First-principles data

transition-state theory on RPBE//r²SCAN+rVV10 run on a-SiO2 at a surface coverage of 4.1 OH/nm², reaction O-H* + Si2Cl6 → O-SiCl3* + SiHCl3 (first ligand exchange; SiCl3 = trichlorosilyl), slab area 1.45 nm² per cell (remark: r2SCAN+rVV10 missed its lab check on barriers; a lower path may exist; one patch of a glass that a learned potential made) finished: log_10 r for barrier crossing from the gas phase (r in s⁻¹ per unoccupied site, p = 1 Torr, T = 100 °C) = -28.1, log_10 r for barrier crossing from the gas phase (r in s⁻¹ per unoccupied site, p = 1 Torr, T = 200 °C) = -22.3, log_10 r for barrier crossing from the gas phase (r in s⁻¹ per unoccupied site, p = 1 Torr, T = 300 °C) = -18.4, log_10 r for barrier crossing from the gas phase (r in s⁻¹ per unoccupied site, p = 1 Torr, T = 400 °C) = -15.7
transition-state theory on RPBE//r²SCAN+rVV10 run on adsorbate-free Co(0001), reaction H2O → OH* + H* (dissociative adsorption), periodic surface cell, 0.84 nm² (remark: r2SCAN+rVV10 missed its lab check on barriers) finished: lg(r/s⁻¹) per free surface site, gas → TS, 1 Torr, 100 °C = -10.1, lg(r/s⁻¹) per free surface site, gas → TS, 1 Torr, 200 °C = -7.4, lg(r/s⁻¹) per free surface site, gas → TS, 1 Torr, 300 °C = -5.6, lg(r/s⁻¹) per free surface site, gas → TS, 1 Torr, 400 °C = -4.3
transition-state theory on RPBE//r²SCAN+rVV10 run on H/Ge(110) at a coverage of one H on every top-layer Ge atom, etch step (*Ge)(*GeH)2Ge• + CH2F2(g) → (*Ge)(*GeH)2GeF + CH2F(g) (the dangling bond taking F from CH2F2), supercell cross-section 1.36 nm² (remark: r2SCAN+rVV10 missed its lab check on barriers; semilocal DFT tends to lower or remove radicals' barriers) finished: common logarithm of the rate in s⁻¹ per empty site for crossing the barrier from the gas at 1 Torr and 25 °C = -17.8, common logarithm of the rate in s⁻¹ per empty site for crossing the barrier from the gas at 1 Torr and 250 °C = -8.8, common logarithm of the rate in s⁻¹ per empty site for crossing the barrier from the gas at 1 Torr and 600 °C = -3.8
transition-state theory on rev-vdW-DF2//r²SCAN+rVV10 run on otherwise clean InAs(001)-β2(2×4), reaction AsH3(g) + Cl* → AsH2* + HCl(g) (exchange with a surface group; the molecule's H atom bonds to the surface group's Cl atom, and the rest of the molecule stays on the surface) at a surface In atom at the trench's edge, a neighbouring As bears H, 2.96 nm² cell (remark: not checked against measurements; the barrier may be largely the molecule's release from another site) finished: lg(r/s⁻¹) per free surface site, gas → TS, 1 Torr, 400 °C = -3.1, lg(r/s⁻¹) per free surface site, gas → TS, 1 Torr, 550 °C = -2.0, lg(r/s⁻¹) per free surface site, gas → TS, 1 Torr, 700 °C = -1.2, log10 k_ads→TS (k in s⁻¹) at 400 °C = 3.6, log10 k_ads→TS (k in s⁻¹) at 550 °C = 5.2, log10 k_ads→TS (k in s⁻¹) at 700 °C = 6.4